| compound | symmetry | method | result | lab value |
|---|---|---|---|---|
| cubic CdO₂ | - | HSE06 | theoretical lowest direct bandgap 3.09 eV; mass density 6.38 g cm⁻³; formation energy with respect to competing phases 177 meV per atom | - |
| Ce1 F1 N1 | R3̄m | HSE06 | theoretical lowest direct bandgap 2.19 eV | - |
| Bi2 O4 Sr1 | C2/m | HSE06 | theoretical lowest direct bandgap 3.84 eV | - |
| C2 Li1 Lu1 N4 | C2/m | HSE06 | theoretical lowest direct bandgap 4.99 eV | - |
| As2 Sr1 Zn2 | P3̄m1 | HSE06 | theoretical lowest direct bandgap 1.19 eV | - |
| Bi1 Cs1 Hg1 | Cmcm | HSE06 | theoretical lowest direct bandgap 1.04 eV | - |
| Be1 F1 H1 O1 | Pmn2₁ | HSE06 | theoretical lowest direct bandgap 8.51 eV | - |
| Ac2 Cd1 O4 | Cmce | r2SCAN | theoretical lowest direct bandgap 1.68 eV | - |
| BiTeI | P3m1 | HSE06 | theoretical lowest direct bandgap 1.60 eV | BiTeI (P-3m1): band gap 0.38 eV |
| rutile TiO₂ | - | HSE06 | theoretical lowest direct bandgap 3.44 eV; mass density 4.29 g cm⁻³ | smallest direct gap 3.2 eV (rutile), density 4.26 g/cm³ (rutile, specific gravity) |
| Cl5 Rb1 | Fmm2 | r2SCAN | theoretical lowest direct bandgap 2.41 eV | - |
| chalcopyrite NaPN₂ | - | PBE0 | theoretical lowest direct bandgap 7.08 eV; mass density 3.17 g cm⁻³ | - |